{"formula": "AlInZn₃O₆", "sg": "No. 160", "xc": "DFT-r2SCAN", "hole mass (harmonic mean over directions) [m_e]": 1.173}
{"formula": "ordered WS₀.₅Se₁.₅", "case": "two-dimensional structure", "xc": "HSE06@PBE", "remark": "doubtful", "electron affinity [eV]": 3.0}
{"formula": "Cu₂Te", "sg": "No. 63", "xc": "DFT-r2SCAN", "formation energy [eV/atom]": 0.1, "lab value": "Cu2Te (phase not stated): formation enthalpy -10 kcal/mol (298 K)"}
{"formula": "CdPbH₄", "sg": "No. 123", "xc": "DFT-PBE", "density [g/cm³]": 7.028, "mean distance to the nearest neighbour [Å]": 2.281, "lattice constant a [Å]": 3.765, "lattice constant c [Å]": 5.395, "mean distance from the H site to its 10 nearest neighbours [Å]": 2.531}
{"formula": "HgCs₂O₂", "sg": "No. 139", "case": "biaxial ε∥ = +2%, (001) plane", "xc": "PET-MAD-S 1.6 (machine-learned potential)", "energy relative to the unstrained cell [meV/atom]": 2.133, "mean in-plane stress, positive in tension [GPa]": 0.585}
{"formula": "Ti₄MgO₈", "sg": "No. 166", "case": "biaxial ε∥ = +0.5%, (0001) plane", "xc": "DFT-PBEsol", "volume [Å³/atom]": 11}
{"formula": "TiScLa₂O₆", "sg": "No. 123", "xc": "MACE-MPA-0 (machine-learned potential)", "lowest optical phonon at the zone centre (negative if imaginary) [cm⁻¹]": -113.9}
{"formula": "MgB2ZrO6", "sg": "R-3", "case": "-1.5% biaxial strain in the (0001) plane", "xc": "DFT-PBE", "volume [Å³/atom]": 10}
{"formula": "tausonite (TiSrO₃)", "xc": "GW (G₀W₀@LDA)", "theoretical band gap [eV]": 3.3, "lab value": "band gap 3.2 eV (bulk)"}
{"formula": "Co₄MoHf", "sg": "No. 216", "xc": "DFT-PBE", "density of states within about 0.2 eV of the Fermi level [states/eV per atom]": 1.721}
{"formula": "NiCoFe₂", "sg": "No. 123", "xc": "DFT (LDA)", "net magnetic moment [μB/atom]": 2.0}
{"formula": "Co₄InLiSe₈", "sg": "No. 216", "xc": "DFT-r2SCAN", "lowest optical phonon at the zone centre (negative if imaginary) [cm⁻¹]": 95.62}